Simulation summary

GB diffusion of Co in the Σ5 (210)[001] symmetric tilt GB of fcc Cu | RPBE (remark: the same calculation in r2SCAN missed its lab check) | segregation energy from its most stable site in bulk Cu (negative if bound) 0.00 eV